First-principles data

Q: What does HSE06 hybrid DFT give for the Cl$_{S}$ defect in cubic RbPaS$_3$ (Pm-3m, #221)?
A: The (+/0) thermodynamic transition level above the valence band edge is 1.46 eV and the (+/0) thermodynamic transition level below the conduction band edge is 0.66 eV.

Task: estimate the HSE06 hybrid DFT result for a N$_{O}$-F$_{i}$ pair in monoclinic HfO$_2$ (P2$_1$/c, #14) (remark: N_O–F_i(0) can rearrange into a lower defect; N_O–F_i can rearrange into a lower defect).
Answer: (0/2-) thermodynamic transition level above the valence band edge 2.47 eV and (0/2-) thermodynamic transition level below the conduction band edge 3.22 eV

Task: estimate the r2SCAN+rVV10 with HSE06 band edges result for the W$_{i}$ defect in 2H-MoS$_2$ (remark: further charges may be stable).
Answer: (-/2-) thermodynamic transition level above the valence band edge 1.36 eV and (-/2-) thermodynamic transition level below the conduction band edge 0.11 eV

Task: estimate the PBE0 result for Mg on In's site next to a vacancy of O in bixbyite In2O3 (Ia-3).
Answer: (2+/+) thermodynamic transition level above the valence band edge 0.54 eV

Q: What does r2SCAN+rVV10 with HSE06 band edges give for the Se$_{Hg}$ defect in orthorhombic ordered Hg$_{0.25}$Zn$_{0.75}$Se (Pmn2$_1$, #31) (remark: further charges may be stable)?
A: The (+/0) thermodynamic transition level above the valence band edge is 0.29 eV, the (+/0) thermodynamic transition level below the conduction band edge is 1.40 eV, the (0/2-) thermodynamic transition level above the valence band edge is 1.44 eV and the (0/2-) thermodynamic transition level below the conduction band edge is 0.25 eV.

Task: estimate the HSE06 hybrid DFT result for Mg vacancy in Mg2In2Se5 (P-3m1) (remark: further charges may be stable).
Answer: (4+/3+) thermodynamic transition level above the valence band edge 0.13 eV, (4+/3+) thermodynamic transition level below the conduction band edge 1.32 eV, (3+/2+) thermodynamic transition level above the valence band edge 0.36 eV, (3+/2+) thermodynamic transition level below the conduction band edge 1.09 eV, (2+/0) thermodynamic transition level above the valence band edge 0.52 eV and (2+/0) thermodynamic transition level below the conduction band edge 0.93 eV

Q: What does HSE06 hybrid DFT give for the C$_{Si}$ defect in β-Si$_3$N$_4$?
A: The (+/0) thermodynamic transition level above the valence band edge is 0.44 eV, the (+/0) thermodynamic transition level below the conduction band edge is 5.33 eV, the (0/2-) thermodynamic transition level above the valence band edge is 4.26 eV and the (0/2-) thermodynamic transition level below the conduction band edge is 1.52 eV.

Q: What does DD-RSH-CAM give for the V$_{O}$ defect in beta-HfMo$_2$O$_8$ (crystallographic site 8f, atomic coordinates (0.13, 0.46, 0.66)) (remark: further charges may be stable)?
A: The (2+/+) thermodynamic transition level above the valence band edge is 2.95 eV and the (2+/+) thermodynamic transition level below the conduction band edge is 2.60 eV.